low-density a-InGaZnO4 model with ρ = 5.24 g·cm⁻³, O atom (bonded to 2 Ga and 1 Zn; 3.88 Å from the defect) at interstitial H (charge +1; as a hydroxyl; nearest metals Zn at 2.6 Å, In at 2.6 Å, In at 2.7 Å, Zn at 2.9 Å and Zn at 3.1 Å) / r2SCAN (remark: not checked against measurements; a learned potential made the glass; without the cell's charged background, about 0.2 eV higher per unit of positive charge; with the core hole its sign may differ) / O 1s binding energy shift in the initial-state approximation, relative to the O mean in the pristine film: 0.07 eV / initial-state oxygen 1s core-electron binding energy minus that of the same atom without the defect: 0.01 eV